Compound, System, Functional, Remark, "ωim of H in the fixed host, lowest of three modes [1/cm]", Median of the three hydrogen vibration frequencies in the frozen-host approximation [1/cm], "Vibrational frequency ν_max of H (highest of 3 modes, fixed host) [1/cm]"
an extra H atom in amorphous Ta50Si20N30, "in one cell, at the highest saddle of the easiest endless path, with nearby atoms Si 1.74, Ta 1.89, Si 2.03 Å away", r2SCAN, a learned potential made the glass, 722, 803, 1458
additional H atom in a-W2C, "in one cell, at the highest saddle of the easiest endless path, with nearby atoms W 1.76, W 1.77, W 1.81 Å away", r2SCAN, a learned potential made the glass, 840, 1785, 1913